According to r2SCAN+rVV10, the etch step (*O)SiF3 + HCl(g) + H2O(g) → *OH + H2O(g) + SiClF3(g) (HCl breaking the last Si-O back bond, with H2O as the proton's relay; once the site has reacted with 2 HF) on α-cristobalite SiO2(101) surface with 4.9 single silanols/nm² (cell area 1.63 nm²) (remark: a proton is already shared or passed in the adsorbed state; the saddle covers only a later part of the step; the saddle may be that of another motion) has a ZPE correction to the activation energy from the adsorbed state of -0.05 eV.